When Sr₅Ga₆O₁₄ in P2₁/c, no. 14 is calculated with DFT-r2SCAN, the crystallographic density Dx is 4.93 g/cm^3, the decomposition energy (negative if stable) is 4 meV atom⁻¹ and the cohesive energy of the solid is 5.19 eV atom⁻¹.
We ran r2SCAN+rVV10 on AgAlTeS in Cc and found that its average volume per atom is 25 Å^3/atom.
We ran DFT-r2SCAN on Ag2Be17S18 in P-421m and found that its crystallographic density Dx is 2.89 g/cm^3, its decomposition energy (negative if stable) is 31 meV atom⁻¹ and its cohesive energy of the solid is 4.44 eV atom⁻¹.
We ran r2SCAN+rVV10 on PrNdTe₂ in P4/mmm, no. 123 and found that its spectral width of the hyperbolic region is 0.00 eV, its chroma C* is 26, its CIELAB L* is 49, its redness (a*) is 25, its b* color value (+ yellow, − blue) is 9 and its lowest of the three principal plasma energies is 5.78 eV.
When the (001) PbTa₂O₆ surface in C2/c, no. 15 is calculated with DFT-r2SCAN, the surface energy per unit area is 0.8 J m-2.
When TaSiO₄ in C2/m, no. 12 is calculated with G₀W₀@r2SCAN, the calculated Eg (G0W0, target gap for shifting the spectrum) is 1.49 eV and the calculated QP gap at the G0W0 level is 1.49 eV.
We ran r2SCAN+rVV10 on LiBaTe₂ in P4/nmm, no. 129 and found that its maximum plasma frequency over all directions is 5.26 eV, its plasma frequency along the a axis is 5.26 eV, its Drude plasma frequency for E ∥ b is 5.26 eV, its root mean square Fermi velocity is 13.65 10⁵ m/s, its ρλ is 36.3 10⁻¹⁶ Ω m² and its product of bulk resistivity and mean free path along the most favourable axis is 24.3 10⁻¹⁶ Ω m².
We ran r2SCAN+U on Li₄CrV₃O₈ in R-3m, no. 166 and found that its site magnetic moment (max.) is 2.39 Bohr magnetons, its μ0M is 0.00 T and its energy of the lowest non-ferromagnetic order relative to the ferromagnetic state is -43 meV per magnetic atom.